Calculated properties

## CaNpVO6 (P21/c)
r2SCAN+U results
zz component of the Ca electric-field-gradient tensor in its principal axis system: -2.20 ×10²¹ V/m²
Ca quadrupolar asymmetry parameter ηQ: 0.88
abs(CQ) for Ca: 2.17 MHz
highest Ca NQR frequency: 0.425 MHz
zz component of the V electric-field-gradient tensor in its principal axis system: -7.30 ×10²¹ V/m²
V quadrupolar asymmetry parameter ηQ: 0.52

## tetragonal MgGaAlO₄ (P4₁22)
r2SCAN results
zz component of the Mg electric-field-gradient tensor in its principal axis system: 0.41 ×10²¹ V/m²
Mg quadrupolar asymmetry parameter ηQ: 0.48
abs(CQ) for Mg: 1.97 MHz
highest Mg NQR frequency: 0.568 MHz
zz component of the Ga electric-field-gradient tensor in its principal axis system: 1.27 ×10²¹ V/m²
Ga quadrupolar asymmetry parameter ηQ: 0.61

## orthorhombic Zn₄As₂Se (Cmcm)
r2SCAN results
zz component of the Se electric-field-gradient tensor in its principal axis system: -3.91 ×10²¹ V/m²
Se quadrupolar asymmetry parameter ηQ: 0.04

## orthorhombic Ca₂Pd₃Ga₄ (Cmce)
r2SCAN results
zz component of the Ca electric-field-gradient tensor in its principal axis system: -1.85 ×10²¹ V/m²
Ca quadrupolar asymmetry parameter ηQ: 0.30
abs(CQ) for Ca: 1.82 MHz
highest Ca NQR frequency: 0.387 MHz

## tetragonal V₂FeB₂ (P4/mbm)
r2SCAN results
zz component of the V electric-field-gradient tensor in its principal axis system: 0.87 ×10²¹ V/m²
V quadrupolar asymmetry parameter ηQ: 0.62
abs(CQ) for V: 1.09 MHz
highest V NQR frequency: 0.225 MHz
zz component of the Fe electric-field-gradient tensor in its principal axis system: 0.68 ×10²¹ V/m²
Fe quadrupolar asymmetry parameter ηQ: 0.00

## tetragonal Sr₂MnNbO₆ (I4/m)
r2SCAN+U results
zz component of the Sr electric-field-gradient tensor in its principal axis system: -3.75 ×10²¹ V/m²
Sr quadrupolar asymmetry parameter ηQ: 0.00
abs(CQ) for Sr: 27.7 MHz
highest Sr NQR frequency: 4.61 MHz
zz component of the Mn electric-field-gradient tensor in its principal axis system: 6.58 ×10²¹ V/m²
Mn quadrupolar asymmetry parameter ηQ: 0.01

## Cs3Na2InI6 (C2/m)
r2SCAN+rVV10 results
zz component of the Na electric-field-gradient tensor in its principal axis system: 0.20 ×10²¹ V/m²
Na quadrupolar asymmetry parameter ηQ: 0.62
abs(CQ) for Na: 0.515 MHz
highest Na NQR frequency: 0.274 MHz
zz component of the In electric-field-gradient tensor in its principal axis system: 1.71 ×10²¹ V/m²
In quadrupolar asymmetry parameter ηQ: 0.29

## tetragonal La₂Sc₂Bi₂P (I4/mmm)
r2SCAN+rVV10 results
zz component of the La electric-field-gradient tensor in its principal axis system: -11.1 ×10²¹ V/m²
La quadrupolar asymmetry parameter ηQ: 0.00
abs(CQ) for La: 55.1 MHz
highest La NQR frequency: 11.8 MHz
zz component of the Sc electric-field-gradient tensor in its principal axis system: -9.52 ×10²¹ V/m²
Sc quadrupolar asymmetry parameter ηQ: 0.08

## tetragonal Ca₂Mg (I4/mmm)
r2SCAN results
zz component of the Ca electric-field-gradient tensor in its principal axis system: -0.11 ×10²¹ V/m²
Ca quadrupolar asymmetry parameter ηQ: 0.00
abs(CQ) for Ca: 0.110 MHz
highest Ca NQR frequency: 0.023 MHz
zz component of the Mg electric-field-gradient tensor in its principal axis system: 0.09 ×10²¹ V/m²
Mg quadrupolar asymmetry parameter ηQ: 0.00

## monoclinic Ag₅Sn₂Te₇ (C2)
r2SCAN+rVV10 results
zz component of the Sn electric-field-gradient tensor in its principal axis system: 7.67 ×10²¹ V/m²
Sn quadrupolar asymmetry parameter ηQ: 0.10

## VAgGa (P21/m)
r2SCAN results
zz component of the V electric-field-gradient tensor in its principal axis system: 2.76 ×10²¹ V/m²
V quadrupolar asymmetry parameter ηQ: 0.20
abs(CQ) for V: 3.47 MHz
highest V NQR frequency: 0.741 MHz
zz component of the Ag electric-field-gradient tensor in its principal axis system: 1.06 ×10²¹ V/m²
Ag quadrupolar asymmetry parameter ηQ: 0.10

## RhGaGe2 (Cmcm)
r2SCAN results
zz component of the Rh electric-field-gradient tensor in its principal axis system: 0.90 ×10²¹ V/m²
Rh quadrupolar asymmetry parameter ηQ: 0.76
zz component of the Ga electric-field-gradient tensor in its principal axis system: 12.8 ×10²¹ V/m²
Ga quadrupolar asymmetry parameter ηQ: 0.63
abs(CQ) for Ga: 52.9 MHz
highest Ga NQR frequency: 28.2 MHz

## tetragonal Mg₂PdCu (P4/mmm)
r2SCAN results
zz component of the Mg electric-field-gradient tensor in its principal axis system: -0.55 ×10²¹ V/m²
Mg quadrupolar asymmetry parameter ηQ: 0.65
abs(CQ) for Mg: 2.67 MHz
highest Mg NQR frequency: 0.748 MHz
zz component of the Pd electric-field-gradient tensor in its principal axis system: -2.72 ×10²¹ V/m²
Pd quadrupolar asymmetry parameter ηQ: 0.00

## tetragonal TlBi₄F₁₃ (I4̄)
r2SCAN results
zz component of the Tl electric-field-gradient tensor in its principal axis system: -11.6 ×10²¹ V/m²
Tl quadrupolar asymmetry parameter ηQ: 0.00
zz component of the Bi electric-field-gradient tensor in its principal axis system: -28.9 ×10²¹ V/m²
Bi quadrupolar asymmetry parameter ηQ: 0.33
abs(CQ) for Bi: 295 MHz
highest Bi NQR frequency: 48.7 MHz

## GdZn3 (Cmcm)
r2SCAN results
zz component of the Gd electric-field-gradient tensor in its principal axis system: 4.79 ×10²¹ V/m²
Gd quadrupolar asymmetry parameter ηQ: 0.64
abs(CQ) for Gd: 147 MHz
highest Gd NQR frequency: 78.4 MHz

## orthorhombic La₄SnSbO (Cmcm)
r2SCAN+rVV10 results
zz component of the O electric-field-gradient tensor in its principal axis system: 0.27 ×10²¹ V/m²
O quadrupolar asymmetry parameter ηQ: 0.47
abs(CQ) for O: 0.165 MHz
highest O NQR frequency: 0.047 MHz

## CuMnScSe3 (P21/m)
r2SCAN results
zz component of the Cu electric-field-gradient tensor in its principal axis system: 1.53 ×10²¹ V/m²
Cu quadrupolar asymmetry parameter ηQ: 0.03
abs(CQ) for Cu: 8.12 MHz
highest Cu NQR frequency: 4.06 MHz
zz component of the Mn electric-field-gradient tensor in its principal axis system: -1.90 ×10²¹ V/m²
Mn quadrupolar asymmetry parameter ηQ: 0.98

## trigonal Cs₃BrCl₂ (P3̄m1)
r2SCAN+rVV10 results
zz component of the Br electric-field-gradient tensor in its principal axis system: 0.73 ×10²¹ V/m²
Br quadrupolar asymmetry parameter ηQ: 0.00
abs(CQ) for Br: 5.48 MHz
highest Br NQR frequency: 2.74 MHz
zz component of the Cl electric-field-gradient tensor in its principal axis system: -0.134 ×10²¹ V/m²
Cl quadrupolar asymmetry parameter ηQ: 0.00

## trigonal TlSrPuCl₆ (P3̄1c)
r2SCAN+U results
zz component of the Cl electric-field-gradient tensor in its principal axis system: -3.65 ×10²¹ V/m²
Cl quadrupolar asymmetry parameter ηQ: 0.87
abs(CQ) for Cl: 7.21 MHz
highest Cl NQR frequency: 4.03 MHz

## rhombohedral CaGa₂Sb₂O₇ (R32)
r2SCAN results
zz component of the Ca electric-field-gradient tensor in its principal axis system: -1.85 ×10²¹ V/m²
Ca quadrupolar asymmetry parameter ηQ: 0.00
abs(CQ) for Ca: 1.82 MHz
highest Ca NQR frequency: 0.390 MHz
zz component of the Ga electric-field-gradient tensor in its principal axis system: 0.046 ×10²¹ V/m²
Ga quadrupolar asymmetry parameter ηQ: 0.00

## tetragonal NdSeF (P4/nmm)
r2SCAN results
zz component of the Se electric-field-gradient tensor in its principal axis system: -4.54 ×10²¹ V/m²
Se quadrupolar asymmetry parameter ηQ: 0.00
zz component of the F electric-field-gradient tensor in its principal axis system: 0.46 ×10²¹ V/m²
F quadrupolar asymmetry parameter ηQ: 0.00

## Cs2RbAg3Sb2 (R-3m)
r2SCAN+rVV10 results
zz component of the Cs electric-field-gradient tensor in its principal axis system: 6.30 ×10²¹ V/m²
Cs quadrupolar asymmetry parameter ηQ: 0.00
abs(CQ) for Cs: 0.522 MHz
highest Cs NQR frequency: 0.112 MHz
zz component of the Rb electric-field-gradient tensor in its principal axis system: -1.26 ×10²¹ V/m²
Rb quadrupolar asymmetry parameter ηQ: 0.00

## tetragonal Ti₅RuPd₄ (P4/mmm)
r2SCAN results
zz component of the Ru electric-field-gradient tensor in its principal axis system: 5.58 ×10²¹ V/m²
Ru quadrupolar asymmetry parameter ηQ: 0.00
abs(CQ) for Ru: 62.0 MHz
highest Ru NQR frequency: 18.6 MHz

## tetragonal Mg₁₄ZnIn (P4/mmm)
r2SCAN results
zz component of the Zn electric-field-gradient tensor in its principal axis system: 0.83 ×10²¹ V/m²
Zn quadrupolar asymmetry parameter ηQ: 0.00
abs(CQ) for Zn: 2.45 MHz
highest Zn NQR frequency: 0.735 MHz
zz component of the In electric-field-gradient tensor in its principal axis system: 2.61 ×10²¹ V/m²
In quadrupolar asymmetry parameter ηQ: 0.00

## tetragonal ScZr₂AlN (P4/mmm)
r2SCAN results
zz component of the Sc electric-field-gradient tensor in its principal axis system: -7.42 ×10²¹ V/m²
Sc quadrupolar asymmetry parameter ηQ: 0.00
abs(CQ) for Sc: 39.5 MHz
highest Sc NQR frequency: 8.46 MHz
zz component of the Zr electric-field-gradient tensor in its principal axis system: -16.9 ×10²¹ V/m²
Zr quadrupolar asymmetry parameter ηQ: 0.39

## orthorhombic Hg₃S₂I₂ (Imma)
r2SCAN+rVV10 results
zz component of the S electric-field-gradient tensor in its principal axis system: -7.20 ×10²¹ V/m²
S quadrupolar asymmetry parameter ηQ: 0.14
abs(CQ) for S: 12.1 MHz
highest S NQR frequency: 6.06 MHz

## orthorhombic YbNiIn₄ (Cmcm)
r2SCAN results
zz component of the Ni electric-field-gradient tensor in its principal axis system: -1.12 ×10²¹ V/m²
Ni quadrupolar asymmetry parameter ηQ: 0.72
abs(CQ) for Ni: 4.40 MHz
highest Ni NQR frequency: 2.38 MHz

## cubic Rh₆SnSb (Fm3̄m)
r2SCAN results
zz component of the Rh electric-field-gradient tensor in its principal axis system: -4.10 ×10²¹ V/m²
Rh quadrupolar asymmetry parameter ηQ: 0.62
zz component of the Sn electric-field-gradient tensor in its principal axis system: 0.00 ×10²¹ V/m²
zz component of the Sb electric-field-gradient tensor in its principal axis system: 0.00 ×10²¹ V/m²

## rhombohedral Sc₂GaVO₆ (R3)
r2SCAN+U results
zz component of the Ga electric-field-gradient tensor in its principal axis system: 1.78 ×10²¹ V/m²
Ga quadrupolar asymmetry parameter ηQ: 0.00
abs(CQ) for Ga: 7.37 MHz
highest Ga NQR frequency: 3.68 MHz
zz component of the V electric-field-gradient tensor in its principal axis system: 8.24 ×10²¹ V/m²
V quadrupolar asymmetry parameter ηQ: 0.02

## orthorhombic LiAgPbI₄ (Imma)
r2SCAN+rVV10 results
zz component of the Li electric-field-gradient tensor in its principal axis system: 0.035 ×10²¹ V/m²
Li quadrupolar asymmetry parameter ηQ: 0.25
abs(CQ) for Li: 0.034 MHz
highest Li NQR frequency: 0.017 MHz
zz component of the Ag electric-field-gradient tensor in its principal axis system: -4.47 ×10²¹ V/m²
Ag quadrupolar asymmetry parameter ηQ: 0.64

## Sr3Ga2Ge2 (Immm)
r2SCAN results
zz component of the Ga electric-field-gradient tensor in its principal axis system: -2.73 ×10²¹ V/m²
Ga quadrupolar asymmetry parameter ηQ: 0.16
abs(CQ) for Ga: 11.3 MHz
highest Ga NQR frequency: 5.67 MHz
zz component of the Ge electric-field-gradient tensor in its principal axis system: -5.29 ×10²¹ V/m²
Ge quadrupolar asymmetry parameter ηQ: 0.68

## rhombohedral RbLi₂SbI₆ (R3̄)
r2SCAN+rVV10 results
zz component of the Rb electric-field-gradient tensor in its principal axis system: -2.49 ×10²¹ V/m²
Rb quadrupolar asymmetry parameter ηQ: 0.00
abs(CQ) for Rb: 8.05 MHz
highest Rb NQR frequency: 4.02 MHz
zz component of the Li electric-field-gradient tensor in its principal axis system: 0.00 ×10²¹ V/m²
zz component of the Sb electric-field-gradient tensor in its principal axis system: -0.46 ×10²¹ V/m²